DFT results

[PBEsol] Al2In4P3Sb3 (space group P3m1, no. 156), -0.8% uniaxial strain along [11-20]: E_strain = 0.290 meV atom⁻¹, σ_uniaxial (tensile > 0) = -0.512 GPa
[r²SCAN+D3(BJ)-ATM] NbSbP2O10 (space group P4mm, no. 99), +1.6% biaxial strain in the (001) plane: E_strain = 7.370 meV atom⁻¹, average in-plane normal stress (+ tensile, − compressive) = 6.238 GPa
[PET-OMAD-S (machine-learned potential)] ordered Ge0.5Si0.5C (space group P-4m2, no. 115), +1.2% biaxial strain in the (001) plane: E_strain = 3.632 meV atom⁻¹, average in-plane normal stress (+ tensile, − compressive) = 4.296 GPa
[PBEsol+D3(BJ)] Be6S5O (space group P31m, no. 157), -0.8% biaxial strain in the (0001) plane: E_strain = 1.377 meV atom⁻¹, average in-plane normal stress (+ tensile, − compressive) = -2.261 GPa
[r²SCAN] KMg4SbBi2 (space group P4/mmm, no. 123), +1.6% uniaxial strain along [001]: E_strain = 0.850 meV atom⁻¹, σ_uniaxial (tensile > 0) = 0.532 GPa
[r²SCAN] ordered Cd0.25Zn0.75S (space group Amm2, no. 38), -1.6% biaxial strain in the (001) plane: E_strain = 2.725 meV atom⁻¹, average in-plane normal stress (+ tensile, − compressive) = -1.323 GPa
[PET-MAD-S 1.6 (machine-learned potential)] Ag2MgSiSe4 (space group I-42m, no. 121), -3% uniaxial strain along [001]: E_strain = 2.418 meV atom⁻¹, σ_uniaxial (tensile > 0) = -0.963 GPa
[PET-OMat-S+D3(BJ) (machine-learned potential)] CaO2 (space group Pna21), -3% biaxial strain in the (001) plane: E_strain = 12.33 meV atom⁻¹, average in-plane normal stress (+ tensile, − compressive) = -5.304 GPa
[r²SCAN+SOC] GaAl4PSb4 (space group R3m), +3% biaxial strain in the (0001) plane, other dimensions held: E_strain = 20.96 meV atom⁻¹, average in-plane normal stress (+ tensile, − compressive) = 3.813 GPa
[MEAM (force field)] Mn5Fe (space group P-62m), +3.38% shear strain between [11-20] and [1-100]: E_strain = 1.705 meV atom⁻¹, stress in shear = 1.309 GPa
[r²SCAN] Zn3Hg4Se2Te5 (space group R3m, no. 160), +2.4% biaxial strain in the (11-20) plane: E_strain = 8.351 meV atom⁻¹, average in-plane normal stress (+ tensile, − compressive) = 1.802 GPa
[GFN1-xTB (tight binding)] In5AlP4As2 (space group P3m1), +1.6% biaxial strain in the (0001) plane: E_strain = 4.698 meV atom⁻¹, average in-plane normal stress (+ tensile, − compressive) = 1.788 GPa
[MEAM (force field)] Cu3Au-type Ni3Pt, +0.5% biaxial strain in the (001) plane: E_strain = 0.476 meV atom⁻¹, average in-plane normal stress (+ tensile, − compressive) = 1.268 GPa
[WC] RbC2N2Br (space group C2/m), -0.75% biaxial strain in the (001) plane: E_strain = 0.196 meV atom⁻¹, average in-plane normal stress (+ tensile, − compressive) = -0.067 GPa
[BLYP] ordered Mg0.5Hg0.5Te (space group P-4m2, no. 115), +1% biaxial strain in the (001) plane: E_strain = 0.703 meV atom⁻¹, average in-plane normal stress (+ tensile, − compressive) = 0.342 GPa
[MACE-MPA-0+D3(BJ) (machine-learned potential)] Ca4ZnO5 (space group I4), +5.4% shear strain between [001] and [110]: E_strain = 8.281 meV atom⁻¹, stress in shear = 3.821 GPa
[PET-OMAD-S+D3(BJ) (machine-learned potential)] ordered MgSi0.75Ge0.25N2 (space group P1, no. 1), -1.2% uniaxial strain along [010]: E_strain = 1.127 meV atom⁻¹, σ_uniaxial (tensile > 0) = -2.723 GPa
[r²SCAN] Zn4RhSc (space group F-43m, no. 216), -1.2% uniaxial strain along [001]: E_strain = 1.436 meV atom⁻¹, σ_uniaxial (tensile > 0) = -2.692 GPa
[optB88-vdW] cubic ZrBaO3 (space group Pm-3m, no. 221), +1% uniaxial strain along [001]: E_strain = 1.232 meV atom⁻¹, σ_uniaxial (tensile > 0) = 2.566 GPa
[LDA] NaRbS (space group P4/nmm, no. 129), -0.5% uniaxial strain along [001]: E_strain = 0.054 meV atom⁻¹, σ_uniaxial (tensile > 0) = -0.136 GPa
[GFN1-xTB (tight binding)] Mo2WS5Te (space group P3m1, no. 156), +1% biaxial strain in the (0001) plane (remark: doubtful: it relaxed to a cell whose proportions differ from the given one's by over 8%): E_strain = 2.161 meV atom⁻¹, average in-plane normal stress (+ tensile, − compressive) = 1.963 GPa
[PBEsol] Sr4Ba3O7 (space group Immm, no. 71), -3.6% uniaxial strain along [001], other dimensions held: E_strain = 11.55 meV atom⁻¹, σ_uniaxial (tensile > 0) = -5.739 GPa
[BLYP] wurtzite-derived Mg2PN3, -0.5% uniaxial strain along [001]: E_strain = 0.146 meV atom⁻¹, σ_uniaxial (tensile > 0) = -0.722 GPa
[PBEsol] ordered Al0.75Ga0.25P0.5As0.5 (space group Amm2, no. 38), +1.6% uniaxial strain along [100]: E_strain = 1.957 meV atom⁻¹, σ_uniaxial (tensile > 0) = 1.807 GPa